DFT results

- Rb2AgIrCl6 [Fm-3m]: r2SCAN+rVV10 electrons per atom (filled shells, Cl 3p) 5.5, band centre from the valence band top (filled shells, Cl 3p) -3.08 eV
- CaCo$_3$(CO$_3$)$_4$ [P1, #1]: r2SCAN+U electrons per atom (filled shells, Co 3d) 7.2, band centre from the valence band top (filled shells, Co 3d) -2.28 eV, electrons per atom (filled shells, C 2p) 1.4, band centre from the valence band top (filled shells, C 2p) -6.69 eV, electrons per atom (filled shells, O 2p) 4.9, band centre from the valence band top (filled shells, O 2p) -3.85 eV
- Ba2Au4AlSi3 [P-4m2]: r2SCAN electrons per atom (filled shells, Si 3p) 3.3, band centre from the Fermi level (filled shells, Si 3p) -3.08 eV
- Cs$_3$AcTh$_2$Te$_6$ [C2/m, #12]: r2SCAN+rVV10 electrons per atom (filled shells, Cs 5p) 6.0, band centre from the Fermi level (filled shells, Cs 5p) -10.34 eV, electrons per atom (filled shells, Ac 6d) 2.1, electrons per atom (filled shells, Ac 5f) 0.4, band centre from the Fermi level (filled shells, Ac 5f) -4.17 eV, electrons per atom (filled shells, Th 6d) 2.6
- Ca$_4$AgGa [C2/c, #15]: r2SCAN electrons per atom (filled shells, Ag 4d) 9.9, band centre from the Fermi level (filled shells, Ag 4d) -5.18 eV, electrons per atom (filled shells, Ga 4s) 1.7, band centre from the Fermi level (filled shells, Ga 4s) -5.80 eV, electrons per atom (filled shells, Ga 4p) 3.7, band centre from the Fermi level (filled shells, Ga 4p) -1.12 eV
- ZrNiCuIn [F-43m]: r2SCAN electrons per atom (filled shells, Zr 4d) 3.3, band centre from the Fermi level (filled shells, Zr 4d) -2.37 eV, electrons per atom (filled shells, Ni 3d) 8.9, band centre from the Fermi level (filled shells, Ni 3d) -1.74 eV, electrons per atom (filled shells, Cu 3d) 9.7, band centre from the Fermi level (filled shells, Cu 3d) -3.38 eV
- Ba$_2$EuV$_2$O$_8$ [R$\bar{3}$m, #166]: r2SCAN electrons per atom (filled shells, V 3d) 3.0, band centre from the valence band top (filled shells, V 3d) -6.44 eV, electrons per atom (filled shells, O 2p) 4.9, band centre from the valence band top (filled shells, O 2p) -5.41 eV
- Sr$_4$O$_3$F$_2$ [C2/m, #12]: r2SCAN electrons per atom (filled shells, O 2p) 5.4, band centre from the valence band top (filled shells, O 2p) -0.53 eV, electrons per atom (filled shells, F 2p) 5.8, band centre from the valence band top (filled shells, F 2p) -4.18 eV
- Ba2Sr4Sb3F2 [I4/mmm]: r2SCAN+rVV10 electrons per atom (filled shells, F 2p) 5.8, band centre from the Fermi level (filled shells, F 2p) -8.53 eV
- BiCoSe [Pmn2$_1$, #31]: r2SCAN electrons per atom (filled shells, Se 4p) 4.5, band centre from the Fermi level (filled shells, Se 4p) -4.09 eV
- YPdIn$_5$ [P4/mmm, #123]: r2SCAN electrons per atom (filled shells, In 5p) 2.0, band centre from the Fermi level (filled shells, In 5p) -3.44 eV
- LaWGe$_3$ [P6$_3$/mmc, #194]: r2SCAN electrons per atom (filled shells, La 5d) 2.1, band centre from the Fermi level (filled shells, La 5d) -3.88 eV, electrons per atom (filled shells, La 4f) 0.3, band centre from the Fermi level (filled shells, La 4f) -1.65 eV, electrons per atom (filled shells, W 5d) 5.2, band centre from the Fermi level (filled shells, W 5d) -2.95 eV
- PdPuOTe$_2$ [P4/nmm, #129]: r2SCAN electrons per atom (filled shells, Pd 4d) 9.2, band centre from the Fermi level (filled shells, Pd 4d) -3.20 eV, electrons per atom (filled shells, Pu 6d) 1.7, band centre from the Fermi level (filled shells, Pu 6d) -4.64 eV, electrons per atom (filled shells, Pu 5f) 5.1, band centre from the Fermi level (filled shells, Pu 5f) -1.50 eV
- vuagnatite (CaAlSiO$_4$(OH)): r2SCAN electrons per atom (filled shells, O 2p) 5.2, band centre from the valence band top (filled shells, O 2p) -2.59 eV
- La4Ni2Ru [I-42d]: r2SCAN electrons per atom (filled shells, La 5d) 2.2, band centre from the Fermi level (filled shells, La 5d) -1.97 eV, electrons per atom (filled shells, La 4f) 0.2, band centre from the Fermi level (filled shells, La 4f) -1.62 eV, electrons per atom (filled shells, Ni 3d) 8.9, band centre from the Fermi level (filled shells, Ni 3d) -1.85 eV
- V12MoSn3 [Pmmm]: r2SCAN electrons per atom (filled shells, Sn 5p) 3.2, band centre from the Fermi level (filled shells, Sn 5p) -3.44 eV
- Rh8Pt2Al [C2/m]: r2SCAN electrons per atom (filled shells, Rh 4d) 8.2, band centre from the Fermi level (filled shells, Rh 4d) -2.92 eV, electrons per atom (filled shells, Pt 5d) 8.8, band centre from the Fermi level (filled shells, Pt 5d) -3.85 eV, electrons per atom (filled shells, Al 3p) 2.1, band centre from the Fermi level (filled shells, Al 3p) -4.08 eV
- Cu$_2$CoSn$_3$S$_8$ [R$\bar{3}$m, #166]: r2SCAN electrons per atom (filled shells, Sn 5p) 2.0, electrons per atom (filled shells, S 3p) 4.7, band centre from the Fermi level (filled shells, S 3p) -4.02 eV
- Ba$_2$Pt$_4$Zn$_3$Ga [P$\bar{4}$m2, #115]: r2SCAN electrons per atom (filled shells, Ga 4s) 1.5, band centre from the Fermi level (filled shells, Ga 4s) -6.32 eV, electrons per atom (filled shells, Ga 4p) 2.4, band centre from the Fermi level (filled shells, Ga 4p) -3.47 eV
- RuPdSb$_6$ [C2/m, #12]: r2SCAN+rVV10 electrons per atom (filled shells, Sb 5p) 3.2, band centre from the Fermi level (filled shells, Sb 5p) -3.20 eV
- ErPdGa2 [Cmcm]: r2SCAN electrons per atom (filled shells, Ga 4p) 2.2, band centre from the Fermi level (filled shells, Ga 4p) -2.97 eV
- BaZrO3 [Imma]: r2SCAN electrons per atom (filled shells, Ba 5p) 5.9, band centre from the valence band top (filled shells, Ba 5p) -10.62 eV, electrons per atom (filled shells, Zr 4d) 1.8, band centre from the valence band top (filled shells, Zr 4d) -2.70 eV, electrons per atom (filled shells, O 2p) 5.1, band centre from the valence band top (filled shells, O 2p) -1.65 eV
- RuBi$_4$I$_2$ [I4/m, #87]: r2SCAN+rVV10 electrons per atom (filled shells, I 5p) 5.3, band centre from the valence band top (filled shells, I 5p) -2.33 eV
- La$_4$Ir$_2$Ag [R$\bar{3}$m, #166]: r2SCAN+rVV10 electrons per atom (filled shells, La 5d) 2.1, band centre from the Fermi level (filled shells, La 5d) -2.30 eV, electrons per atom (filled shells, La 4f) 0.2, band centre from the Fermi level (filled shells, La 4f) -2.33 eV, electrons per atom (filled shells, Ir 5d) 8.0, band centre from the Fermi level (filled shells, Ir 5d) -2.76 eV